crystal; space group; case; method; remark; result
InGaZnO4 (indium gallium zinc oxide); No. 10; missing indium atom complexed with substitutional silicon on the gallium site, Ga and Zn ordered in rows, charge -2, on the In site with 6 O at 2.15 to 2.21 Å, atom: O with 1 Zn at 1.89 Å and 2 In at 2.05 to 2.06 Å, 2.4 Å from the defect; PBEsol ΔSCF on r2SCAN geometries; such values missed their lab check; "O 1s binding energy shift with respect to the corresponding site in the pristine bulk -1.46 eV; O 1s core-level binding energy shift relative to the average over O sites in the perfect crystal -1.69 eV"
corundum (Al2O3); -; interstitial oxygen complexed with interstitial oxygen, charge -2, atom: O with 4 Al at 1.86 to 1.91 Å and 5 O at 2.22 to 2.39 Å, part of the defect; r2SCAN ΔSCF; such values missed their lab check; "change in oxygen 1s binding energy from its perfect-crystal value -2.09 eV; initial-state contribution to the O 1s core-level shift relative to the perfect crystal -2.13 eV; core-hole screening component of the oxygen 1s XPS chemical shift vs. the defect-free crystal 0.04 eV"
dried amorphous SiO2, with strained, exposed Si and 1.4 free OH per nm²; -; "O atom (in C2F3O2; bonded to C, and to Si of the surface) of reacted CF3COOH (split into C2F3O2 (on Si) and H (on O)), coverage 0.69 per nm²"; r2SCAN ΔSCF on r2SCAN+rVV10 geometries; "not checked against measurements; one small patch, and a learned potential made the glass; the surface is metastable, as it has a lower form; other products may be lower"; "O 1s core-level shift (CLS) from the line of O bound to C in gas-phase CF3COOH 0.34 eV; initial-state contribution to the oxygen 1s chemical shift from oxygen bonded to carbon in CF3COOH vapour 1.37 eV; final-state contribution to the O 1s core-level shift relative to O bonded to C in gas-phase CF3COOH -1.03 eV"
amorphous In-Ga-Zn oxide (In:Ga:Zn = 1:3:2); -; O atom (neighbours Ga at 1.82 Å (which has 4 O), Ga at 1.83 Å (4 O), Zn at 2.11 Å (4 O)), defect-free, quenched sample 2; r2SCAN ΔSCF; "not checked against measurements; a learned potential made the glass"; O 1s chemical shift in binding energy, referenced to the average of all O sites in the defect-free film -0.02 eV
amorphous Al2O3 sandwiched between two Mo(110) electrodes; -; "O atom (bonded to 4 Al at 1.82 to 2.08 Å; 3.1 Å into the amorphous Al2O3 from the electrode's outer plane) in a stack"; LAK ΔSCF on r2SCAN geometries; "atoms' shifts narrowly missed their lab check; one small model of the interface; the stack has a lower, rebuilt form; the shift's zero is unsure by a few tenths of an eV"; ΔEB(O 1s) relative to the a-Al2O3 average taken 3–5.5 Å from the metal electrode -0.13 eV
amorphous Al2O3 on amorphous InGaZn4O7; -; "O atom (bonded to 1 Ga at 1.88 Å, 2 Zn at 1.99 to 2.13 Å and 1 Al at 2.04 Å; 2.9 Å from the defect's centre; 2.1 Å into the amorphous InGaZn4O7 from the interface) at N on O's site with added H (charge 0; 1.7 Å into the amorphous InGaZn4O7 from the interface) in a stack"; PBEsol ΔSCF on HSE06 geometries; "atoms' shifts narrowly missed their lab check; one small model of the interface; a lower structure may be missing"; "ΔBE (O 1s, same atom, with defect minus without) -0.14 eV; O 1s initial-state shift referenced to the same atom without the defect -0.11 eV; core-hole screening contribution to the O 1s shift with respect to the same atom in the absence of the defect -0.03 eV"
non-crystalline Ga2O3; -; "O atom (neighbours Ga at 1.84 Å (which has 4 O), Ga at 1.89 Å (5 O), Ga at 2.13 Å (5 O); 2.47 Å from the defect) at an O vacancy holding one H (charge -1; as H on metal; the missing O was bonded to 3 Ga; nearest metals Ga at 1.3 Å, Ga at 1.6 Å, Ga at 2.6 Å, Ga at 3.5 Å and Ga at 3.5 Å)"; HSE06 ΔSCF on r2SCAN geometries; "not checked against measurements; a learned potential made the glass; metals trap two of the electrons, and in HSE06 such forms are almost never as stable as charge +1; without the cell's charged background, about 0.2 eV higher per unit of positive charge"; O 1s chemical shift in binding energy, referenced to the average of all O sites in the defect-free film -1.10 eV
In-Ga-Zn oxide (amorphous, 1:1:2 metal atomic ratio); -; "O atom (neighbours Zn at 1.83 Å (which has 3 O), Ga at 1.85 Å (4 O), Zn at 1.95 Å (5 O); 3.45 Å from the defect) at an O vacancy holding one H (charge -1; as H on metal; the missing O was bonded to 1 Ga and 2 Zn; nearest metals Ga at 1.8 Å, Zn at 2.0 Å, Zn at 2.6 Å, Zn at 3.2 Å and Zn at 3.7 Å)"; HSE06 ΔSCF on r2SCAN geometries; "not checked against measurements; a learned potential made the glass; it may ionize in a larger cell; metals trap two of the electrons, and in HSE06 such forms are almost never as stable as charge +1; includes a lasting rearrangement of the glass; without the cell's charged background, about 0.2 eV higher per unit of positive charge"; O 1s chemical shift in binding energy, referenced to the average of all O sites in the defect-free film -0.08 eV
In-Ga-Zn oxide (amorphous, 1:2:1 metal atomic ratio); -; "O atom (neighbours Ga at 1.82 Å (which has 3 O), Zn at 1.93 Å (4 O), In at 2.08 Å (5 O); 2.62 Å from the defect) at an O vacancy holding one H (charge +1; as H on metal; the missing O was bonded to 1 In and 2 Ga; nearest metals Ga at 1.8 Å, In at 1.9 Å, Ga at 2.2 Å, Ga at 3.6 Å and Ga at 3.7 Å)"; LAK ΔSCF on r2SCAN geometries; "not checked against measurements; a learned potential made the glass; includes a lasting rearrangement of the glass; without the cell's charged background, about 0.2 eV higher per unit of positive charge"; O 1s chemical shift in binding energy, referenced to the average of all O sites in the defect-free film -0.13 eV
In-Ga-Zn oxide (amorphous, 2:3:1 metal atomic ratio); -; O atom (neighbours Ga at 1.85 Å (which has 4 O), Zn at 1.98 Å (5 O), In at 2.07 Å (4 O)), no defects, quench #2; HSE06 ΔSCF on r2SCAN geometries; "not checked against measurements; a learned potential made the glass"; O 1s chemical shift in binding energy, referenced to the average of all O sites in the defect-free film 0.65 eV
a-InGaO (In:Ga = 3:1); -; "O atom (neighbours Ga at 1.83 Å (which has 4 O), Ga at 1.87 Å (4 O), In at 2.27 Å (6 O); 2.13 Å from the defect) at an O vacancy (charge +2; the missing O was bonded to 1 In and 2 Ga; nearest metals Ga at 2.0 Å, Ga at 2.1 Å, In at 2.2 Å, Ga at 3.2 Å and In at 3.2 Å)"; r2SCAN ΔSCF; "not checked against measurements; a learned potential made the glass; without the cell's charged background, about 0.2 eV higher per unit of positive charge"; O 1s chemical shift in binding energy, referenced to the average of all O sites in the defect-free film 0.93 eV
a-InGaO (In:Ga = 1:2); -; "O atom (neighbours Ga at 1.92 Å (which has 6 O), In at 2.08 Å (6 O), In at 2.13 Å (5 O); 3.02 Å from the defect) at interstitial H (charge -1; as H on metal; nearest metals In at 1.8 Å, Ga at 2.1 Å, Ga at 3.1 Å, Ga at 3.4 Å and Ga at 3.7 Å)"; HSE06 ΔSCF on r2SCAN geometries; "not checked against measurements; a learned potential made the glass; usually not the lowest form at this charge; without the cell's charged background, about 0.2 eV higher per unit of positive charge"; O 1s chemical shift in binding energy, referenced to the average of all O sites in the defect-free film -1.35 eV
monoclinic HfO2; P21/c; Cu on Hf's site, charge -3, atom: O with 3 Hf at 2.04 to 2.15 Å, 3.1 Å from the defect; HSE06 ΔSCF on r2SCAN geometries; such values missed their lab check; "O 1s binding energy shift with respect to the corresponding site in the pristine bulk -1.44 eV; O 1s core-level binding energy shift relative to the average over O sites in the perfect crystal -1.18 eV"
monoclinic ZrO2; -; missing oxygen atom complexed with substitutional germanium on the zirconium site, charge -2, on the O site with 3 Zr at 2.05 to 2.16 Å, atom: O with 1 Ge at 1.96 Å and 2 Zr at 2.02 to 2.14 Å, 2.0 Å from the defect; r2SCAN ΔSCF; such values missed their lab check; "O 1s binding energy shift with respect to the corresponding site in the pristine bulk -0.53 eV; O 1s core-level binding energy shift relative to the average over O sites in the perfect crystal -0.76 eV; initial-state contribution to the O 1s core-level shift relative to the same site in the perfect crystal -0.37 eV; final-state contribution to the O 1s core-level shift relative to the same site in the perfect crystal -0.16 eV"
HfO2 on In2O3 (both amorphous); -; "O atom (bonded to 3 In at 2.08 to 2.17 Å; 6.4 Å into the amorphous In2O3 from the interface) in a stack"; PBEsol ΔSCF on HSE06 geometries; "atoms' shifts narrowly missed their lab check; one small model of the interface"; "ΔEB(O 1s) referenced to the average line position inside the a-In2O3 layer -0.02 eV; initial-state component of the oxygen 1s chemical shift from the mean peak position inside the amorphous In2O3 -0.01 eV; final-state contribution to the O 1s core-level shift relative to the mean line inside the amorphous In2O3 -0.01 eV"
a-InZnO (In:Zn = 2:1); -; "O atom (of a hydroxyl; neighbours In at 2.18 Å (which has 5 O), In at 2.30 Å (6 O), In at 2.63 Å (6 O); H at 0.978 Å; 0.98 Å from the defect) at interstitial H (charge +1; as a hydroxyl; nearest metals Zn at 2.7 Å, In at 2.7 Å, In at 2.9 Å, Zn at 3.0 Å and In at 3.2 Å)"; r2SCAN ΔSCF; "a learned potential made the glass; without the cell's charged background, about 0.2 eV higher per unit of positive charge"; O 1s chemical shift in binding energy, referenced to the average of all O sites in the defect-free film 1.40 eV